First-principles data

r2SCAN molecular dynamics gives the recoil ejection of SO3 from the surface of monolayer of MoS2, then modified (S replaced by 2 O: 5.7 per nm²) (kick along the outward normal to the group SO3 as a whole with ligands that it shared with its neighbours, which has 1 S-O and 1 O-Mo bonds to the surface and whose S lies 0.71 Å below the highest atom, 1.40 nm² cell at 0 K, one trajectory after a recoil of 2.007 eV) (remark: may be off, as the trajectory didn't conserve energy well) a greatest force pulling the SO3 back of 2.89 eV/Å, a rise of the SO3 at the greatest force of 0.290 Å, an angle of its flight from the normal (as the SO3 comes clear) of 9 degrees, a kinetic energy of its lateral motion (as the SO3 comes clear) of 0.01 eV, a kinetic energy of its rotation and vibration (as the SO3 comes clear) of 0.35 eV and a kinetic energy of the slab (as the SO3 comes clear) of 0.71 eV.